First-principles data

At the r²SCAN level, Si on O's site in rutile SnO2 in P42/mnm shows a net atomic charge of Si from Bader analysis, defect charge state +5 of 3.30 e.
At the r²SCAN level, Zn-site Si in MgZnO2 in Pmc21 (ordered alloy) shows a net atomic charge of Si from Bader analysis, defect charge state +2 of 3.30 e.